Computed values

Crystal, Space group, Case, Method, DOS near E_F (about ±0.4 eV) [states/eV per atom], E(ε) − E(0) [meV/atom], Shearing stress (τ) [GPa]
Ti6Nb3NiPd2, Cmmm, +3.38% shear strain between [100] and [001], r2SCAN, 0.993, 3.600, 2.115